DFT results

compound & symmetry & theory & remark & highest zone-center phonon [cm-1] \\
\hline
tantalum niobium carbide (TaNbC) & P3̄m1, No. 164 & r2SCAN & without LO-TO splitting & 630 \\